1. (-111)-oriented monoclinic ZrO2 after surface hydroxylation (4.5 × 10¹⁴ OH/cm² in bridging sites), surface Zr atom (bonded to 6 O, and to Cl of the adsorbate; 1.2 Å below the adsorbate-free surface's top heavy atom) beside intact adsorbed TaCl5, coverage 0.75 per nm²: PBEsol ΔSCF on r2SCAN+rVV10 geometries (remark: its lab check passed, but had no case like this; a bond of the surface opens; less sure for a transition metal in a compound) core-level Zr 3d5/2 binding-energy shift (relative to the substrate's own line) 0.43 eV
2. fourth transition state in the aqueous cleavage of the Si-B bond of SiF3-BH3⁻ (a cluster model of boron-doped silicon) by OH⁻, 3 further explicit waters, etchant at 1 mol/L, associative path; at this point: Si-B breaks: ωB97M-V/SMD//B3LYP-D4 (remark: continuum solvation is poor at so high a charge) Si-B Wiberg bond order (bond to the leaving group) 0.18, intrinsic atomic orbital charge on the central Si 1.95 e, intrinsic atomic orbital charge on the leaving B -0.41 e
3. theta-Al2O3 (C2/m), N on O's site next to interstitial H, charge +1, spin 1/2, on the O site with 3 Al at a mean 1.79 Å, about C1 symmetry, nucleus: Al with 3 O at 1.75 to 1.79 Å and 1 N at 1.83 Å, 1.83 Å from the atom with the most spin: r2SCAN on HSE06 geometries (remark: this charge is never the stable one; the isotropic part lacks core polarization) isotropic ²⁷Al hyperfine coupling a -35.4 MHz, axial ²⁷Al hyperfine coupling b (A∥ = a + 2b) -0.64 MHz
4. V_Ga close to the coherent In0.5Ga0.5As/InP(001) heterointerface, In0.5Ga0.5As strained to InP, 8.1 Å into the In0.5Ga0.5As from interface 1, at a site bonded to 4 As, Fermi level at the VBM of In0.5Ga0.5As, against α-Ga: HISS (remark: one site in one model; the defect moves or rebonds away from this site; a hybrid's energy for a metal is a doubtful reference; not checked against measurements) formation energy (charge +3) 3.02 eV, formation energy (charge +2) 3.39 eV, formation energy (charge 0) 4.13 eV
5. amorphous phase of In-Ga-Zn-O with 1:1:4 cation stoichiometry, Ga atom (bonded to 4 O; 2.73 Å from the defect) at an O vacancy (charge +2; the missing O was bonded to 1 In, 1 Ga and 2 Zn; nearest metals Zn at 2.6 Å, In at 2.6 Å, Ga at 2.7 Å, Zn at 2.8 Å and Ga at 3.2 Å): r2SCAN meta-GGA (remark: not checked against measurements; a learned potential made the glass; without the cell's charged background, about 0.2 eV higher per unit of positive charge; with the core hole its sign may differ) initial-state Ga 1s binding-energy shift (relative to its element's mean in the defect-free film) 0.45 eV, initial-state Ga 1s binding-energy shift (relative to the same atom without the defect) 0.35 eV
6. Cl loss from SiH2Cl2* to give SiH2Cl* and Cl* on the Si-terminated (10-12) facet of TaSi2 already carrying 7.9 Br adatoms per nm², 1.53 nm² cell: harmonic transition-state theory on optB88-vdW//rev-vdW-DF2 (remark: the same calculation in rev-vdW-DF2 missed its lab check on clean surfaces' barriers; the layer has a lower arrangement that the search missed; the surface itself rearranges; the layer rearranges into a higher form than its reference, and a lower one may exist; may include a further rebuilding of the surface; only an estimate, as no saddle converged) log10 of the reaction probability per collision from the gas (300 °C, if the layer doesn't block it) -24.1
7. SiO2(101) (α-cristobalite, 4.9 single silanols/nm²), band of the rock of CH3 bonded to C (mixed with the N-C stretch of CH2 bonded to C and N; C-C stretch of CH3 bonded to C; the 2nd highest in wavenumber of 3 such; one mode per cell) at the reacting site after the step O-H* + Hf(NEtMe)4 → O-Hf(NEtMe)3* + HNEtMe, 1.6 nm² cell: r2SCAN+rVV10 (remark: the product may have lower forms) share of the named motion in the band 22 %
8. GaAs(110):OH,H (OH on each top Ga, H on each top As), recoil ejection of OH from the surface, kick along the outward normal to the group OH as a whole, which has 1 O-Ga bond to the surface and whose O lies 0.49 Å below the highest atom, 1.35 nm² cell at 0 K: r2SCAN molecular dynamics (remark: not checked against measurements; the threshold for a recoil of one of its atoms alone could be quite different) threshold recoil energy 4.64 eV, ratio of the threshold recoil energy to the frozen-atom removal energy 1.10
9. GaP, complex of P-site O and P-site O (O_P–O_P), charge -2, atom: Ga with 2 O at 1.97 to 1.99 Å and 2 P at 2.40 to 2.43 Å, 2.0 Å from the defect: r2SCAN ΔSCF (remark: such values missed their lab check, which had only other elements; one k-point can split like atoms by about 0.3 eV) initial-state part of the Ga 2p shift (relative to the perfect crystal) -0.73 eV, final-state (screening) part of the Ga 2p shift (relative to the perfect crystal) 0.36 eV
10. Si0.5Ge0.5(100)-(2×1), with one Cl on each dimer atom, etch step H(g) → H (on the site's neighbour Si), with the surface's Ge-Si parted (the first reaction of H• near the Ge-Si back bond of (*Si)2(*SiCl)GeCl), near the site: one Si that starts bonded to Si at 2.34, Ge at 2.39, Ge at 2.40 and Ge at 2.40 Å, 1.22 nm² cell: transition-state theory on HSE06-D3(BJ)//r2SCAN+rVV10 with a ωB97M-V cluster correction (remark: r2SCAN+rVV10 missed its lab check on barriers; another bond may react more easily; one random arrangement of the alloy; semilocal DFT tends to lower or remove radicals' barriers; the saddle may be that of another motion) log10 of the rate of crossing the barrier in s⁻¹ (from the gas at 1 Torr, per free site, 25 °C) 4.4, log10 of the rate of crossing the barrier in s⁻¹ (from the gas at 1 Torr, per free site, 250 °C) 4.8, log10 of the rate of crossing the barrier in s⁻¹ (from the gas at 1 Torr, per free site, 600 °C) 5.1
11. GaP (F-43m) at a substitutional Se doping level of 7.7×10²⁰ cm⁻³ (P-site dopant fraction x = 3.12%), periodic array of neutral dopants, at the undoped r2SCAN lattice, no spin-orbit coupling: TASK on r2SCAN geometries (remark: the same calculation in HSE06 missed its lab check) calculated change in the band gap on doping (between the host-like band edges) -0.019 eV
12. gaseous PdH2, name: palladium dihydride: G0W0@ωB97X-D3(BJ)//ωB97X-D3(BJ) (remark: not checked against measurements; a species has a lower, rearranged form) binding energy of occupied level 7 (counted from the highest, with levels of like energy grouped) 12.5 eV, binding energy of occupied level 8 (counted from the highest, with levels of like energy grouped) 13.2 eV, binding energy of occupied level 9 (counted from the highest, with levels of like energy grouped) 14.2 eV
13. reaction SiF3N(CH3)2* → N(CH3)2* + SiF3* on Si/Ti-terminated C54-TiSi2(131) (axes a < b < c): rev-vdW-DF2 (remark: not checked against measurements) reaction energy (each species adsorbed separately) -0.80 eV
14. β-Ga2O3, complex of Ga-site Hf and the O vacancy (Hf_Ga–V_O), on the Ga site with 6 O neighbours at a mean 2.00 Å and the O site with 4 Ga neighbours at a mean 2.01 Å, net spin 1 μB at charge +2 and 0 μB at charge +1, in a metastable form at charge +2 and +1: HSE06 hybrid DFT (remark: one charge is never the lowest (negative U); the pair isn't bound at some charges; such values missed their lab check) relaxation energy (charge +2, from the geometry of charge +1) 1.22 eV, Huang Rhys factor (charge +2, from the geometry of charge +1) 45, effective phonon energy (charge +2, along the +2/+1 configuration coordinate) 22 meV, relaxation energy (charge +1, from the geometry of charge +2) 1.22 eV, Huang Rhys factor (charge +1, from the geometry of charge +2) 40, effective phonon energy (charge +1, along the +2/+1 configuration coordinate) 26 meV
15. Si–O bond breaking by OH⁻ in aqueous solution for Si(CH2CH2CF3)(OH)2–OSiH3, a cluster model of a low-k dielectric film or silane monolayer, 3 further explicit waters, etchant at 1 mol/L, associative path: ωB97M-V/SMD//B3LYP-D4 (remark: this method missed its lab check) gas-phase electronic part of the Gibbs energy barrier at 25 °C 53.7 kJ/mol, continuum solvation part of the Gibbs energy barrier at 25 °C -2.7 kJ/mol, zero-point part of the Gibbs energy barrier at 25 °C -3.5 kJ/mol, thermal enthalpy part of the Gibbs energy barrier at 25 °C -1.3 kJ/mol, entropic (-TΔS) part of the Gibbs energy barrier at 25 °C 3.6 kJ/mol
16. a-InGaZnO4 (6.9 OH/nm²), surface Zn atom (bonded to 4 O; 2.5 Å below the adsorbate-free surface's top heavy atom) beside the adsorbed product of the step O-AlEt2* + H2O → O-AlEt(OH)* + C2H6 (earlier: AlEt3 monomer binds at O-H and loses Et as C2H6), coverage 0.86 per nm²: r2SCAN on r2SCAN+rVV10 geometries (remark: one small patch, and a learned potential made the glass; the surface is metastable, as it has a lower form; the product may have lower forms) Bader charge of Zn (ground state) 1.31 e, Bader charge of Zn (with the core hole, counting its charge) 1.91 e